{"formula": "FeCo₄Ir", "sg": "P6̄m2, no. 187", "xc": "r2SCAN", "E_f [eV per atom]": 0.08}
{"formula": "GeSbBr8", "sg": "C2", "case": "no spin", "xc": "r²SCAN+rVV10", "E_f [eV per atom]": -0.55}
{"formula": "SrBr₂ (strontium bromide)", "sg": "Pbca, no. 61", "xc": "r2SCAN", "rutile-phase energy relative to the reference structure [meV per atom]": 30}
{"formula": "ScTiO3", "sg": "R-3", "xc": "r2SCAN", "mass per unit volume [g/cm3]": 4.22, "E_hull (compound itself excluded from the hull) [meV per atom]": 57, "cohesion energy [eV per atom]": 6.90}
{"formula": "Ir₅Bi", "sg": "C2/m, no. 12", "xc": "r2SCAN", "volume per atom [Å³/atom]": 17.8}
{"formula": "HfRu₂Te₆", "sg": "Pm, no. 6", "xc": "r²SCAN+rVV10", "mass per unit volume [g/cm3]": 8.36, "E_hull (compound itself excluded from the hull) [meV per atom]": 35, "cohesion energy [eV per atom]": 4.47, "density of states at the Fermi energy [per eV per atom]": 0.10}
{"formula": "ScZn₂", "sg": "P6₃/mmc, no. 194", "xc": "r2SCAN", "E_f [eV per atom]": -0.39}
{"formula": "anti-bixbyite magnesium nitride", "xc": "r2SCAN", "E_f [eV per atom]": -0.92, "experimental value": "formation enthalpy -110.7 kcal/mol (from heat of explosion of lead azide-metal powder mixtures, explosion calorimetry)"}
{"formula": "HfTa2W4", "sg": "R-3m", "xc": "PBEsol", "mass per unit volume [g/cm3]": 17.22, "density of states at the Fermi energy [per eV per atom]": 0.45}
{"formula": "BaV₂O₂F₈", "sg": "P6, no. 168", "case": "spin polarization neglected", "xc": "HSE06", "volume per atom [Å³/atom]": 21.7}
{"formula": "PdCu2Sb2", "sg": "P21/m", "xc": "r²SCAN+rVV10", "E_f [eV per atom]": -0.12}
{"formula": "NaCuTe", "sg": "F4̄3m, no. 216", "case": "temperature: 300", "xc": "r²SCAN+rVV10", "lattice contribution to the c-axis thermal conductivity at 300 K from Boltzmann transport theory at the r2SCAN level [W/(m·K)]": 0.86}